{"formula": "YGe2", "sg": "Cmcm", "xc": "DFT (r2SCAN)", "mean atomic volume [Å³/atom]": 21.5}